Computed values

DFT-LDA run on MnNi3Ga2 (P-3m1, No. 164) finished: average DOS within approximately ±0.2 eV of the Fermi level = 0.602 states/eV per atom, electron spin polarization in an energy window around E_F = -28.88 %, highest spin magnetic moment among all atomic sites = 2.993 μ_B
DFT-LDA run on V4C3 (C2/m) finished: average DOS within approximately ±0.2 eV of the Fermi level = 0.580 states/eV per atom
HSEsol+SOC run on ScZrP (P4/nmm, No. 129), same cell size and shape as ScTiP finished: average DOS within approximately ±0.2 eV of the Fermi level = 0.594 states/eV per atom
HSE06 hybrid DFT run on Sc2GaAl3 (R-3m, No. 166) finished: average DOS within approximately ±0.2 eV of the Fermi level = 0.420 states/eV per atom
DFT-LDA run on Ir2CuNiAl4 (C222, No. 21) finished: average DOS within approximately ±0.2 eV of the Fermi level = 0.338 states/eV per atom
optB86b-vdW run on Al4In3Ga (P4/mmm) finished: average DOS within approximately ±0.2 eV of the Fermi level = 0.436 states/eV per atom
r2SCAN meta-GGA run on LaZnGa (P4/nmm, No. 129) finished: average DOS within approximately ±0.2 eV of the Fermi level = 0.661 states/eV per atom, ħω_p (directional average) = 3.400 eV, basal-plane Drude plasma energy ħω_p = 3.933 eV, unscreened plasma frequency along c = 1.935 eV, direction-averaged ρλ = 24.32 10⁻¹⁶ Ω m², in-plane ρλ product = 19.03 10⁻¹⁶ Ω m²
r2SCAN+rVV10 run on Zr4N (Cmmm, No. 65) finished: average DOS within approximately ±0.2 eV of the Fermi level = 0.583 states/eV per atom
r2SCAN meta-GGA run on La2Ir2Zn (Immm, No. 71) finished: average DOS within approximately ±0.2 eV of the Fermi level = 0.629 states/eV per atom, ħω_p (directional average) = 4.315 eV, direction-averaged ρλ = 13.93 10⁻¹⁶ Ω m²
SCAN run on SrNiAuCd (R3m, No. 160), same cell size and shape as SrNiAuZn finished: average DOS within approximately ±0.2 eV of the Fermi level = 0.376 states/eV per atom, average v_F = 5.708 10⁵ m/s
LAK run on MgAg2Sn (P4/mmm, No. 123) finished: average DOS within approximately ±0.2 eV of the Fermi level = 0.308 states/eV per atom
optB88-vdW run on HfNi3 (Pm-3m, No. 221) (remark: doubtful: the average over energy may be far from the value at the Fermi level itself, and can even change the other way) finished: average DOS within approximately ±0.2 eV of the Fermi level = 0.846 states/eV per atom
DFT (PBEsol) run on CuAgMnSnSe4 (I-4, No. 82) finished: average DOS within approximately ±0.2 eV of the Fermi level = 0.209 states/eV per atom, electron spin polarization in an energy window around E_F = 12.35 %, highest spin magnetic moment among all atomic sites = 4.034 μ_B
r2SCAN meta-GGA run on YNi2Ga4 (I4/mmm, No. 139) finished: average DOS within approximately ±0.2 eV of the Fermi level = 0.485 states/eV per atom
DFT-LDA run on YZr2Rh3 (P4/mmm, No. 123) finished: average DOS within approximately ±0.2 eV of the Fermi level = 0.786 states/eV per atom
DFT-LDA run on Ca3InO (Pm-3m) finished: average DOS within approximately ±0.2 eV of the Fermi level = 0.756 states/eV per atom
r2SCAN meta-GGA run on Ta2PtAl3 (P3m1, No. 156) finished: average DOS within approximately ±0.2 eV of the Fermi level = 0.695 states/eV per atom
r2SCAN+rVV10 run on HfPtCuIn (F-43m) finished: average DOS within approximately ±0.2 eV of the Fermi level = 0.334 states/eV per atom, average v_F = 4.890 10⁵ m/s
DFT-LDA run on Ta2RuRh (Fm-3m, No. 225) finished: average DOS within approximately ±0.2 eV of the Fermi level = 1.471 states/eV per atom, average v_F = 3.348 10⁵ m/s
r2SCAN meta-GGA run on PtPdNi2Si2 (P4mm, No. 99), uniaxial strain ∥ [001]: +1.6% finished: average DOS within approximately ±0.2 eV of the Fermi level = 0.163 states/eV per atom, ħω_p (directional average) = 3.632 eV, basal-plane Drude plasma energy ħω_p = 3.815 eV, unscreened plasma frequency along c = 3.235 eV, direction-averaged ρλ = 27.04 10⁻¹⁶ Ω m², in-plane ρλ product = 24.56 10⁻¹⁶ Ω m²
DFT-LDA run on Sr2Cu2HgO2Se2 (I4/mmm, No. 139) finished: average DOS within approximately ±0.2 eV of the Fermi level = 0.059 states/eV per atom
DFT (PBEsol) run on CuAu2Zn (P4mm, No. 99) finished: average DOS within approximately ±0.2 eV of the Fermi level = 0.268 states/eV per atom, average v_F = 11.40 10⁵ m/s, elastic stiffness coefficient c11 = 142.4 GPa, elastic stiffness coefficient c12 = 152.9 GPa, elastic stiffness coefficient c13 = 153.5 GPa, elastic stiffness coefficient c33 = 188.2 GPa
MS-B86bl run on B2 VFe (remark: doubtful) finished: average DOS within approximately ±0.2 eV of the Fermi level = 0.986 states/eV per atom, average v_F = 3.552 10⁵ m/s, electron spin polarization in an energy window around E_F = 36.04 %, highest spin magnetic moment among all atomic sites = 1.721 μ_B; vs lab value: ordered moment 1.14 μB (CsCl type, ordered, for Fe, approximate, derived from sublattice moments of 80% ordered sample)
BEEF-vdW run on BaRhZn2 (R-3m) finished: average DOS within approximately ±0.2 eV of the Fermi level = 0.523 states/eV per atom